formula, symmetry, method, W spin moment magnitude (with SOC) [μ_B], total spin magnetic moment with spin-orbit coupling [μB per formula unit]
Cr3W, Cmcm, DFT (r2SCAN), 0.69, 0.09